Computed values

At the CCSD(T)//ωB97X-D3(BJ) level, the gas-phase dissociative electron attachment e⁻ + Sn(tBu) → Sn + tBu⁻ (remark: not checked against measurements; an atom's spin-orbit lowering may be too small) shows a reaction threshold energy from thermochemistry at 0 K of 1.85 eV.

At the RPBE//rev-vdW-DF2 level, the surface reaction CH$_2$CH(ads) → CH$_2$C(ads) + H(ads) on the Mo/N-terminated (001) plane of β-Mo$_2$N (remark: the top lies below the separated reactants or products) shows an activation energy from the adsorbed reactant of -0.01 eV.

At the one-shot HSE06 on r2SCAN+rVV10 orbitals and geometries level, a freestanding ($\bar{1}$11)-oriented monoclinic ZrO$_2$ (P21/c) thin film with a thickness of 5 cation layers (surface loading of 3 H$_2$O for every 44 Å² of each face) (remark: not checked against measurements; sensitive to the arrangement of H; the k-mesh can miss a band edge) shows an E$_{ea}$ relative to the bulk conduction-band edge (mean of both sides) of 1.63 eV.

At the r2SCAN+rVV10 level, the polar Pca2₁ phase of Hf$_{0.5}$Zr$_{0.5}$O$_2$ doped with N on 9.38% of anion sites and compensated by vacancies on 4.69% of O sites (zero stress, one Hf$_{16}$Zr$_{16}$O$_{55}$N$_6$ special quasirandom structure (SQS)) (remark: not checked against measurements; a more distorted form of the stress-free polar phase is lower) shows a B$_{VRH}$ of 224 GPa and a shear modulus (Voigt–Reuss–Hill average) of 97 GPa.

According to r2SCAN+SOC + Boltzmann transport with a constant mean free path, ScOsB$_2$ (Pnma, orthorhombic) (r2SCAN-optimized geometry with lattice parameters b < a < c) (remark: the same calculation in r2SCAN missed its lab check) has an ordinary Hall effect (OHE) coefficient in a weak a-axis magnetic field at 295 K (negative for electrons) of -18.1 ×10⁻¹⁰ m³/C, an ordinary Hall coefficient for B ∥ b and ω$_{cτ}$ ≪ 1 at 295 K (R$_H$ < 0 for electrons) of 6.43 ×10⁻¹⁰ m³/C, an ordinary Hall coefficient R$_0$ in the low-field limit (T = 295 K, H ∥ c, negative for electrons) of 1.63 ×10⁻¹⁰ m³/C and an ordinary ⟨R$_H$⟩ (295 K, B → 0, orientation average) of -3.33 ×10⁻¹⁰ m³/C.

At the DD-RSH-CAM level, interstitial O (O$_\text{i}$) in 4H-SiC (P6$_3$mc, hexagonal) shows a shortest O–C bond length, q = 0 of 1.40 Å and a shortest O–Si bond length, q = -2 of 1.77 Å.

According to PBEsol, polar orthorhombic (Pca21) HfO$_2$ with Ce on 6.25% of the cation sites ((001) film, 0% biaxial strain, Hf$_{30}$Ce$_2$O$_{64}$ SQS cell, single domain, axis 1 = long axis, axis 3 ∥ P (fluorite reference)) (remark: not checked against measurements) has an elastic stiffness C$_{44}$ of 88 GPa, an elastic stiffness C$_{55}$ of 86 GPa and an elastic stiffness C$_{66}$ of 125 GPa.

At the harmonic transition-state theory on RPBE//rev-vdW-DF2 level, the reaction Ru(cymene)(chd)* → Ru(cyclo[CH2CHCHCHCHCH])(cymene)* + H* on Ru(10-15) (chd: 1,3-cyclohexadiene, cymene: p-cymene) shows a log10 k$_f$(200 °C) in s⁻¹ of 11.8, a log10 k$_f$(300 °C) in s⁻¹ of 11.9, a log10 k$_f$(400 °C) in s⁻¹ of 12.1, a log10 of the backward rate constant in site⁻¹ s⁻¹ at 300 °C and unit coverages of 6.2 and a log10 γ at 300 °C, γ = reaction probability per gas-surface collision of 0.0.